Formula	Space group	Method	Hole conductivity effective mass (directional harmonic mean) [m_e]
trigonal calcium astatide	P-3m1, trigonal	LDA (VWN)	0.586